First-principles data

rhombohedral BFO (space group R3c) by HSE06 -> calculated least direct gap 3.48 eV
NiPt2 (space group P-3m1) by r2SCAN+rVV10 -> volume 14.0 Å³ per atom
AgCuVO4 (space group Pnma) by r²SCAN -> density 5.70 g/cm³, energy above competing phases 11 meV/atom, cohesive energy 4.79 eV/atom
sodium selenide (Na2Se) (space group P6_3/mmc), (11-22) surface, against: water by r2SCAN+rVV10 -> semilocal ionisation energy 4.83 eV, semilocal electron affinity 2.53 eV